When LiRh$_{3}$ (Imm2, #44) (setting with a shortest and b longest) is calculated with PBEsol + Boltzmann transport with electron-phonon scattering (remark: the same calculation in r2SCAN missed its lab check), the a-axis phonon-limited resistivity at 295 K is 7.65 μΩ-cm, the electron-phonon resistivity at 295 K along [010] is 18.4 μΩ-cm, the phonon-limited electrical resistivity along c at 295 K is 12.2 μΩ-cm, the phonon-limited ρ (295 K, from direction-averaged σ) is 11.2 μΩ-cm and the electron mean free path λ at 295 K, from the ρλ product and the phonon-limited resistivity is 5.67 nm.